First-principles data

formula & method & remark & bond-breaking enthalpy at 298 K [kJ/mol] & ΔG (298 K, 1 bar) [kJ/mol] & ΔG (500 K, 1 bar) [kJ/mol] & ΔG (700 K, 1 bar) [kJ/mol] \\
\hline
the gas-phase reaction AlMeCl2(NH2Me) → AlMeCl2 + MeNH2 & ωB97M-V//PBE0-D3(BJ) & this method missed its lab check & 148.3 & 101 & 69 & 37 \\